DFT results

HSE06 ΔSCF on r²SCAN+rVV10 geometries predicts that a C atom (bonded to 3 H and C; one of 2 alike) of intact adsorbed acetylacetone (enol) on bare monoclinic HfO2(001) (coverage 0.95 per nm²) (remark: not checked against measurements; the surface is metastable, as it has a lower form; at best metastable, as a reacted form is lower; a bond of the surface opens) has a core-level C 1s binding-energy shift (relative to C bonded to 3 H and C in gaseous Hacac, 1.50 Å from its heavy neighbour) of -0.84 eV. r²SCAN ΔSCF on r²SCAN+rVV10 geometries gives a C atom (in CH3Al; bonded to 3 H and Al) of reacted AlHMe2 (split into CH3Al (on Mo), H (on Mo) and CH3 (on Mo)) on clean Mo(110) (at a coverage of 0.89/nm²) (remark: not checked against measurements; other products may be lower; a charge-transfer final state, so the main line may lie higher) a core-level C 1s binding-energy shift (relative to C bonded to 3 H and Al in gaseous AlHMe2, after adding the adsorbate-free surface's work function) of -1.73 eV and a final-state (screening) part of the C 1s shift (relative to C bonded to 3 H and Al in gaseous AlHMe2, after adding the adsorbate-free surface's work function) of -2.16 eV. RPBE ΔSCF on r²SCAN+rVV10 geometries gives a C atom (bonded to O and 2 C, and to Cu of the surface; C-O 1.31 Å, C-C 1.40 to 1.53 Å, C-surface Cu 2.36 Å) of intact adsorbed hexafluoroacetylacetone (enol) on clean Cu(111) (at a coverage of 1.14/nm²) (remark: not checked against measurements) a core-level C 1s binding-energy shift (relative to C bonded to O and 2 C in gaseous Hhfac, 1.23, 1.43 and 1.54 Å from its heavy neighbours, after adding the adsorbate-free surface's work function) of -3.87 eV. r²SCAN ΔSCF on r²SCAN+rVV10 geometries gives a C atom (in C5H9O2; bonded to 2 O and C) of reacted tBuCOOH (split into C5H9O2 (on Si) and H (on O)) on dried amorphous SiO2, with strained, exposed Si and 1.4 free OH per nm² (coverage 0.69 per nm²) (remark: not checked against measurements; one small patch, and a learned potential made the glass; the surface is metastable, as it has a lower form; other products may be lower; less sure, as electrons probably drifted into a level that the hole pulls down) a core-level C 1s binding-energy shift (relative to C bonded to 2 O and C in gaseous tBuCOOH) of 0.17 eV and a final-state (screening) part of the C 1s shift (relative to C bonded to 2 O and C in gaseous tBuCOOH) of -0.97 eV. r²SCAN ΔSCF on r²SCAN+rVV10 geometries gives a C atom (bonded to H and 2 C; one of 2 alike) of intact adsorbed benzene on adsorbate-free Si(100) with buckled Si-Si dimers in a p(2×2) arrangement (at a coverage of 0.85/nm²) (remark: not checked against measurements) a core-level C 1s binding-energy shift (relative to C bonded to H and 2 C in gaseous C6H6) of -1.26 eV, an initial-state part of the C 1s shift (relative to C bonded to H and 2 C in gaseous C6H6) of 0.70 eV and a final-state (screening) part of the C 1s shift (relative to C bonded to H and 2 C in gaseous C6H6) of -1.96 eV. r²SCAN ΔSCF on r²SCAN+rVV10 geometries gives a C atom (bonded to 3 H and C; one of 2 alike) of intact adsorbed AlMe2(OiPr) on amorphous Si3N4 with 4.3 NH2 and 4.3 NH per nm² (coverage 0.86 per nm²) (remark: not checked against measurements; one small patch, and a learned potential made the glass; the surface is metastable, as it has a lower form) a core-level C 1s binding-energy shift (relative to C bonded to 3 H and C in gaseous AlMe2(OiPr)) of -1.85 eV, an initial-state part of the C 1s shift (relative to C bonded to 3 H and C in gaseous AlMe2(OiPr)) of -0.83 eV and a final-state (screening) part of the C 1s shift (relative to C bonded to 3 H and C in gaseous AlMe2(OiPr)) of -1.02 eV. RPBE ΔSCF on r²SCAN+rVV10 geometries gives a C atom (in C6H18N3Si; bonded to 3 H and N; one of 6 alike) of reacted SiH(NMe2)3 (split into C6H18N3Si (on O) and H (on Ru)) on Ru(0001) slab with an ordered (2×2) overlayer of O adatoms in threefold hcp positions (¼ monolayer) (at a coverage of 0.99/nm²) (remark: not checked against measurements; other products may be lower; the hole is probably overscreened in this small cell) a core-level C 1s binding-energy shift (relative to C bonded to 3 H and N in gaseous SiH(NMe2)3, after adding the adsorbate-free surface's work function) of 0.21 eV. PBEsol ΔSCF on r²SCAN+rVV10 geometries predicts that a C atom (bonded to 3 H and Ga; one of 3 alike) of intact adsorbed GaMe3 on AlN(0001) with three NH$_2$ and one NH$_3$ per four outermost Al atoms, one on each (at a coverage of 1.00/nm²) (remark: not checked against measurements; the slab has an unscreened polarization field) has a core-level C 1s binding-energy shift (relative to C bonded to 3 H and Ga in gaseous GaMe3) of -2.14 eV. PBEsol ΔSCF on r²SCAN+rVV10 geometries predicts that a C atom (bonded to F, and to 2 Ni and 2 Al of the surface) of intact adsorbed CF on bare NiAl(110) (coverage 1.08 per nm²) (remark: not checked against measurements; at best metastable, as a reacted form is lower) has a core-level C 1s binding-energy shift (relative to C bonded to 4 H in gaseous CH4, after adding the adsorbate-free surface's work function) of -1.30 eV. HSE06 ΔSCF on r²SCAN+rVV10 geometries gives a C atom (bonded to 3 H and C) of intact adsorbed acetic acid on bare amorphous InGaZnO4 (coverage 0.86 per nm²) (remark: not checked against measurements; one small patch, and a learned potential made the glass; at best metastable, as a reacted form is lower) a core-level C 1s binding-energy shift (relative to C bonded to 3 H and C in gaseous AcOH) of -0.38 eV. PBEsol ΔSCF on r²SCAN+rVV10 geometries gives a C atom (in C2H6Al; bonded to 3 H and Al; C-Al 2.02 Å) of the adsorbed product of the step O-SiMe3* + Al2Me6 → O-Al2Me5* + SiMe4 (earlier: SiMe3(NMe2) binds at O-H and loses NMe2 as HNMe2) on hydroxylated α-Al2O3(0001), with 15.3 bridging OH per nm² (coverage 0.73 per nm²) (remark: not checked against measurements; the product may have lower forms) a core-level C 1s binding-energy shift (relative to C bonded to 3 H and Al in gaseous Al2Me6) of -1.23 eV. r²SCAN ΔSCF on r²SCAN+rVV10 geometries predicts that a C atom (bonded to H and 2 C; C-C 1.38 to 1.48 Å) of intact adsorbed MgCp2 on (2×2)-O_fcc/Ir(111) at θ_O = 0.25 (at a coverage of 0.98/nm²) (remark: not checked against measurements; partly dissociated, with a bond stretched by over 18%) has a core-level C 1s binding-energy shift (relative to C bonded to H, 2 C and Mg in gaseous MgCp2, after adding the adsorbate-free surface's work function) of -0.55 eV, an initial-state part of the C 1s shift (relative to C bonded to H, 2 C and Mg in gaseous MgCp2, after adding the adsorbate-free surface's work function) of 1.99 eV and a final-state (screening) part of the C 1s shift (relative to C bonded to H, 2 C and Mg in gaseous MgCp2, after adding the adsorbate-free surface's work function) of -2.54 eV. HSE06 ΔSCF on r²SCAN+rVV10 geometries predicts that a C atom (bonded to 2 H, O and C) of intact adsorbed EtOH on hydroxylated m-ZrO$_2$($\bar{1}$11) slab with 4.5 bridge-bonded OH per nm² of surface (at a coverage of 0.75/nm²) (remark: not checked against measurements; a bond of the surface opens) has a core-level C 1s binding-energy shift (relative to C bonded to 2 H, O and C in gaseous EtOH) of -1.08 eV.